Simulation summary

Formula; Symmetry; Case; Method; Remark; Mean nearest-neighbour (NN) spacing [Å]; Film thickness t from the outermost nuclear positions [Å]; Shortest interatomic distance [Å]
TaW; Imma; (0 1 0) surface, 6.8 Å film; DFT-PBE; -; 2.751; 4.515; 2.722
TaMoN; P4/nmm; (1 0 0) surface, 4.6 Å film; DFT-PBE; -; 2.058; 3.087; 1.995
ordered Hf₀.₅Ti₀.₅O₂; Pmma; (1 0 0) surface, 3.9 Å film; DFT-PBE; -; 1.910; 2.446; 1.782
MnIrB₄; Pmm2; (1 1 0) surface, 7.3 Å film; DFT-PBE; doubtful; 1.847; 5.544; 1.676
Ta₂CS; R3̄m; (112̄0) surface, 11.3 Å film; DFT-PBEsol; -; 2.243; 9.931; 2.082
Co₂HfSi₂; I4/mmm; (1 0 0) surface, 3.7 Å film; DFT-PBEsol; -; 2.303; 2.496; 2.207
Zr₂NiZnAl₂; C2/m; (0 1 0) surface, 7.6 Å film; DFT-PBEsol; -; 2.537; 6.257; 2.307
cristobalite silica; P4₁2₁2; (0 0 1) surface, 8.5 Å film; DFT (LDA); -; 1.581; 7.341; 1.512
RbAuBr3; C2/m; (010) surface, 11.2 Å film; DFT-PBE; -; 2.684; 10.98; 2.448
Ta2Si; I4/mcm; (101) surface, 3.9 Å film; DFT (LDA); -; 2.556; 2.359; 2.484
Ga₃Al₂PAs₄; R3m; (112̄0) surface, 8.1 Å film; DFT-PBE; -; 2.432; 6.630; 2.340
Zr2SiGe; P21/m; (010) surface, 3.9 Å film; DFT-PBE; -; 2.630; 2.269; 2.416